Simulation summary

[DFT (PBEsol)] As1 Ca1 Cd1 H1 (P6_3mc): volume per atom = 19.5 Å3/atom
[DFT (PBEsol)] ordered Ge0.25Si0.75 (R-3), ε_biax = +0.5% in the (0001) plane: volume per atom = 18.7 Å3/atom
[DFT (PBEsol)] Zn3Ga2O6 (zinc gallium oxide) (R3m): directional harmonic mean hole mass ⟨1/m_h*⟩⁻¹ = 0.942 mₑ, VRH shear modulus G = 48.99 GPa, Young's modulus (Voigt–Reuss–Hill average) = 134.0 GPa, stiffness matrix element C11 = 238.7 GPa, stiffness matrix element C12 = 158.3 GPa
[r2SCAN meta-GGA] IrRu3 intermetallic (P6_3/mmc) (remark: doubtful): N(E) within ~0.2 eV of E_F = 0.829 states/eV per atom